Calculated properties

TiSiC₂ (P6₃mc, No. 186), ε_[0001] = -1.5%, uniaxial by GW (G₀W₀@PBE) -> theoretical smallest direct gap 1.749 eV
MoWS₂Se₂, ultrathin sheet, biaxial in-plane strain ε = +1.6% by HSE06 -> theoretical smallest direct gap 1.956 eV
mixed-valence perovskite AuCsCl₃ by GGA-PBE -> theoretical smallest direct gap 0.585 eV
LaTiNO2 (Imma) by GGA-PBE -> theoretical smallest direct gap 0.974 eV
Al3B5N8 (Pm), at 1 GPa by HSE06@PBE -> theoretical smallest direct gap 3.289 eV
zinc blende ZnTe by HSE06 -> theoretical smallest direct gap 1.995 eV [experiment: band gap 2.26 eV (cubic, 300 K)]
4H-SiC (P63mc), at 3 GPa by HSE06+D3(BJ) -> theoretical smallest direct gap 4.415 eV [experiment: SiC (3C, F-43m) at ambient pressure: smallest direct gap 6.0 eV (298 K)]
CaCsI₂Br (Pmmm, No. 47) by HSE06@PBE -> theoretical smallest direct gap 4.774 eV
GeSi₃O₈ (C2, No. 5), 4 GPa by HSE06@PBE -> theoretical smallest direct gap 6.817 eV
SbTaF₈ (P2/m, No. 10) by PBE0@PBE -> theoretical smallest direct gap 4.945 eV
Nb₂PbO₆ (R3, No. 146) by PBE0@PBE -> theoretical smallest direct gap 5.244 eV
CdHgS2 (R3m), +1.2% biaxial strain in the (0001) plane by HSE06@PBE -> theoretical smallest direct gap 0.981 eV